crystal	space group	functional	result	measured
HfNb5InSb	Pmm2, No. 25	PBEsol	volume 18.5 Å³/atom	-
Bi3Ni2TaO9	P3c1, No. 158	r2SCAN+U	density 9.19 g/cm³; energy above competing phases 57 meV/atom	-
Na2Cd3SnO6 (010) surface	Fddd, No. 70	r²SCAN	ionization energy 4.72 eV	-
Si3O6I	R-3m, No. 166	G0W0 from r2SCAN	calculated excess of the least direct gap over the band gap by G0W0, before the exciton 0.00 eV	-
Ca5Bi2O5	P4/mmm	rev-vdW-DF2	calculated band gap 0.00 eV	-
Fe3Pd2	I4/mmm, No. 139	r²SCAN	volume 13.4 Å³/atom	-
AlSi7C8	F-43m	r²SCAN	net moment 0.00 μB/atom	-
Ca3AlSb3	Pnma, No. 62	r2SCAN+rVV10	calculated band gap 0.57 eV	band gap = 0.65 eV
cobalt monogermanide	P6/mmm, No. 191	PBEsol	shear modulus 105 GPa; Young's modulus 264 GPa	-
TiSnO4	Cmmm	r²SCAN	calculated band gap 2.21 eV	-
AgAlSe2	P213	HSE06	calculated band gap 1.35 eV	AgAlSe2 (chalcopyrite, I-42d): band gap = 2.55 eV
Nb5VGa2	P-4m2	r²SCAN	volume 16.8 Å³/atom	-
AgZn2InTe4 (101) surface	I-42m, No. 121	r2SCAN+rVV10	surface energy 0.48 J/m2	-
WB6O12	R-3	r²SCAN	shear modulus 27 GPa; Young's modulus 67 GPa	-
Y4AsS3	I4/mmm, No. 139	r²SCAN	width of the clear window above the lowest plasmon 0.14 eV; width of the hyperbolic range of photon energy 0.00 eV; chroma C* 60; lightness L* 66; redness a* 37; yellowness b* 47	-
ZnNiAl4O8	F-43m, No. 216	r2SCAN+U	largest atomic moment 1.68 μB; magnetisation 0.00 T; lead of parallel spins over the best other order -2 meV per magnetic atom	-